| Crystal | System | Functional | Remark | Mean length of the bonds involved in the stretch [Å] |
|---|---|---|---|---|
| α-cristobalite SiO2(101) with 4.9 single silanols per nm² | band of the symmetric C-H stretch of CH2 bonded to C and Mo (one mode per cell) at the reacting site after the step O-MoCl4* + AlEt3 → O-MoEtCl3* + AlEt2Cl (earlier: MoCl5 binds at O-H and loses Cl as HCl), 1.6 nm² cell | rev-vdW-DF2 | the product may have lower forms | 1.100 |